* AgCu<sub>9</sub> (#65), (100) surface plane, film 3.6 angstroms in thickness: DFT-HSE06 electron work function 4.51 eV
* V2W, (10-10) film, about 11 Å thick ({211} on the underlying cubic axes), with Cr for the outermost V: DFT-HSE06 calculated electronic band gap 0.00 eV
* ScRhAs (#189), (10-10) surface plane, film 5.7 angstroms in thickness: DFT-HSE06 DOS within ~0.2 eV of E<sub>F</sub> 0.383 states/eV per atom
* Pt<sub>3</sub>Ag<sub>2</sub> (#166), (10-11) surface plane, film 7.2 angstroms in thickness: DFT-HSE06 DOS within ~0.2 eV of E<sub>F</sub> 0.685 states/eV per atom
* CoPd<sub>3</sub> (#139), (100) surface plane, film 7.6 angstroms in thickness: WC DOS within ~0.2 eV of E<sub>F</sub> 1.437 states/eV per atom, spin polarisation of the electronic states near the Fermi level -69.02 %, maximum local spin moment 2.171 μ_B
* MgLaAu₄Zn₂(101̄0) (R3̄m, rhombohedral), d_slab = 3.9 Å: DFT-HSE06 (remark: doubtful: it includes the strain energy of another functional's geometry) surface energy γ 0.93 J/m2
* AgBr, slab model of the (110) surface, thickness t ≈ 14 Å: HSEsol calculated electronic band gap 1.92 eV
* ZrV<sub>2</sub>Te<sub>6</sub> (#12), 2D slab, N = 2 layers: DFT (LDA) (remark: doubtful: the cells may differ in a second way, such as a distortion that only some of them made, so their differences needn't come from the stated change) DOS within ~0.2 eV of E<sub>F</sub> 0.676 states/eV per atom, spin polarisation of the electronic states near the Fermi level 47.15 %, maximum local spin moment 1.166 μ_B
* Zr2PtPdGa2 (P-6m2), neutral Ga vacancy (next to 3 Pt), 36-atom cell, from the pure elements: r²SCAN+SOC (remark: doubtful: it includes the strain energy of another functional's geometry) ΔE<sub>f</sub> 2.43 eV
* TiNbZn<sub>4</sub> (#216), neutral titanium-on-niobium antisite, 24-atom simulation cell, with respect to the elemental phases: DFT-PBEsol ΔE<sub>f</sub> -0.22 eV
* KGeO6I (P312), neutral O interstitial, 27-atom cell: PBEsol+D3(BJ) calculated energy separation between the highest filled and lowest empty states 1.721 eV
* Rb<sub>2</sub>MnCu<sub>2</sub>Te<sub>4</sub>, slab model of the (110) surface, ~8 Å thick, indexed on the ordered crystal's axes, outermost Te replaced by Se: DFT-PBEsol electron work function 4.07 eV
* In<sub>2</sub>GaAlSb<sub>4</sub> (#38): DFT-r2SCAN length of lattice vector a 4.491 Å, lattice constant b 8.972 Å, c-axis length 12.74 Å
* Ga<sub>4</sub>PAs<sub>2</sub>Sb (#111), neutral arsenic-on-antimony antisite, supercell size: 32 atoms: DD-r²SCANH calculated maximum gap around the Fermi energy 0.980 eV, calculated energy separation between the highest filled and lowest empty states 0.980 eV
* Ba<sub>2</sub>Pd<sub>4</sub>ZnAs<sub>3</sub> (#115), neutral zinc-on-arsenic antisite (5-fold site), supercell size: 30 atoms: DFT-r2SCAN DOS within ~0.4 eV of E<sub>F</sub> 0.427 states/eV per atom
* TiVO<sub>4</sub> (#2): EV93 maximum local spin moment 0.950 μ_B